DFT results

BiRhGeO6 (P-31c) was studied in DFT-r2SCAN, where its average net Bader charge per Bi atom equals 2.16 e, its average net Bader charge per Rh atom equals 1.80 e, its average net Bader charge per Ge atom equals 2.52 e and its average net Bader charge per O atom equals -1.08 e.

Ir4Y5Ge10 (P4/mbm, No. 127) was studied in DFT-r2SCAN, where its average net Bader charge per Y atom equals 1.72 e, its average net Bader charge per Ir atom equals -1.38 e and its average net Bader charge per Ge atom equals -0.31 e.

Within r2SCAN+rVV10, MgTe (R-3m) is found to have an average net Bader charge per Mg atom of 1.61 e and an average net Bader charge per Te atom of -1.61 e.

Within DFT-r2SCAN, PtIr5Ti6 (C2/m, No. 12) is found to have an average net Bader charge per Ti atom of 1.50 e, an average net Bader charge per Ir atom of -1.51 e and an average net Bader charge per Pt atom of -1.46 e.

CuSr2AtO6 (I4/m, No. 87) was studied in r2SCAN+U, where its average net Bader charge per Sr atom equals 1.65 e, its average net Bader charge per Cu atom equals 1.27 e, its average net Bader charge per At atom equals 2.93 e and its average net Bader charge per O atom equals -1.25 e.

Within DFT-r2SCAN, Mo2AlLiO8 (P-1, No. 2) is found to have an average net Bader charge per Li atom of 0.92 e, an average net Bader charge per Al atom of 2.61 e, an average net Bader charge per Mo atom of 2.78 e and an average net Bader charge per O atom of -1.14 e.

Within DFT-r2SCAN, Ca5CdPb3 (P63/mcm) is found to have an average net Bader charge per Ca atom of 1.32 e, an average net Bader charge per Cd atom of -0.71 e and an average net Bader charge per Pb atom of -1.97 e.

Within DFT-r2SCAN, TaSi (P213, No. 198) is found to have an average net Bader charge per Ta atom of 0.88 e and an average net Bader charge per Si atom of -0.88 e.

Within DFT-r2SCAN, Ca2Cu2Si (C2/c) is found to have an average net Bader charge per Ca atom of 1.32 e, an average net Bader charge per Cu atom of -0.76 e and an average net Bader charge per Si atom of -1.13 e.

Gd2S3-type Y2O3 (Pnma, No. 62) was studied in DFT-r2SCAN, where its average net Bader charge per Y atom equals 2.18 e and its average net Bader charge per O atom equals -1.45 e.

C9H10CoO9 (P-1, No. 2) was studied in r2SCAN+U+rVV10, where its average net Bader charge per Co atom equals 1.48 e, its average net Bader charge per H atom equals 0.48 e, its average net Bader charge per C atom equals 0.57 e and its average net Bader charge per O atom equals -1.26 e.

Ga3Cu2Hf (Cmmm, No. 65) was studied in DFT-r2SCAN, where its average net Bader charge per Hf atom equals 1.37 e, its average net Bader charge per Cu atom equals -0.27 e and its average net Bader charge per Ga atom equals -0.28 e.

Y4GeAsS2 (P2/m) was studied in DFT-r2SCAN, where its average net Bader charge per Y atom equals 1.79 e, its average net Bader charge per Ge atom equals -2.09 e, its average net Bader charge per As atom equals -1.91 e and its average net Bader charge per S atom equals -1.57 e.

FeSrGe2 (P21/m, No. 11) was studied in DFT-r2SCAN, where its average net Bader charge per Sr atom equals 1.35 e, its average net Bader charge per Fe atom equals 0.20 e and its average net Bader charge per Ge atom equals -0.78 e.

Within DFT-r2SCAN, GaSr3Ba (C2/m, No. 12) is found to have an average net Bader charge per Ba atom of 0.86 e, an average net Bader charge per Sr atom of 0.55 e and an average net Bader charge per Ga atom of -2.50 e.

Within r2SCAN+rVV10, Rb2Cs2OI2 (I4/mmm, No. 139) is found to have an average net Bader charge per Cs atom of 0.77 e, an average net Bader charge per Rb atom of 0.79 e, an average net Bader charge per O atom of -1.49 e and an average net Bader charge per I atom of -0.81 e.